formula	symmetry	method	N 2p electron count per atom (filled states)	occupied N 2p band center relative to the valence band maximum [eV]	H 1s electron count per atom (filled states)	occupied H 1s band center relative to the valence band maximum [eV]	Cl 3p electron count per atom (filled states)	occupied Cl 3p band center relative to the valence band maximum [eV]
PtSn(NH3)4Cl6	Cmce	r2SCAN+rVV10	4.2	-6.46	0.4	-7.31	5.5	-2.29